HSE06 hybrid DFT gives BaCa3Au2O4Cl2 (space group #6) a shear modulus (Hill average) of 20.56 GPa, a Young's modulus (Hill average) of 54.75 GPa, an energy of mixing from Ba2AuO2Cl and Ca2AuO2Cl in the R-3m structure of 31.21 meV/atom, a Poisson's ratio (Hill average) of 0.332, a longitudinal speed of sound in a polycrystal of 3.939 km/s and a transverse speed of sound in a polycrystal of 1.977 km/s. PET-OMat-S (machine-learned potential) predicts that Nb4Mo2Si3Ge (space group Amm2) has a shear modulus (Hill average) of 103.9 GPa, a Young's modulus (Hill average) of 264.5 GPa, a highest zone-centre vibration of the computed cell of 446.0 cm⁻¹, an energy of mixing from Nb2MoSi2 and Nb2MoGe2 in the P4/mbm structure of 0.709 meV/atom, a Poisson's ratio (Hill average) of 0.273 and a longitudinal speed of sound in a polycrystal of 6.628 km/s. DFT (PBEsol) gives Cs3InF4 (space group #160) a shear modulus (Hill average) of 8.83 GPa, a Young's modulus (Hill average) of 23.25 GPa, an elastic constant C11 of 33.19 GPa, an elastic constant C12 of 16.23 GPa, an elastic constant C13 of 15.38 GPa and an elastic constant C33 of 30.12 GPa. PET-MAD-S 1.6+D3(BJ) (machine-learned potential) gives ZrSeHI (space group #160) a shear modulus (Hill average) of 26.18 GPa, a Young's modulus (Hill average) of 63.97 GPa, an elastic constant C11 of 140.4 GPa, an elastic constant C12 of 30.05 GPa, an elastic constant C13 of 6.44 GPa and an elastic constant C33 of 42.59 GPa.